rev-vdW-DF2 predicts that Co(iPr-dad)2 adsorbed on Co/Si-terminated CoSi(100) precovered with 10.2 H per nm² (1.56 nm² cell, iPr-dad: 1,4-diisopropyl-1,4-diazabutadiene) has a longest C-C bond length within the adsorbate of 1.53 Å, a longest Co-N bond length within the adsorbate of 1.89 Å and a longest C-N bond length within the adsorbate of 1.48 Å.

rev-vdW-DF2 predicts that Hf(CH3O)(MeCp)(CH3) adsorbed on Hf/N-terminated HfN(100) has a longest C-C bond length within the adsorbate of 1.50 Å, a Hf-O bond length within the adsorbate of 2.11 Å and a C-O bond length within the adsorbate of 1.42 Å.

rev-vdW-DF2 gives Mo(CH2CHCH2)Cp(CO)2 adsorbed on Mo(321) precovered with 1.8 CH2CHCH2 per nm² (1.67 nm² cell) (remark: the layer rearranges into a higher form than its reference, and a lower one may exist; an adsorbate's ring lies on the surface, and has nearly left its metal; the search may have missed a lower arrangement of the layer) a longest C-C bond length within the adsorbate of 1.46 Å and a longest C-O bond length within the adsorbate of 1.32 Å.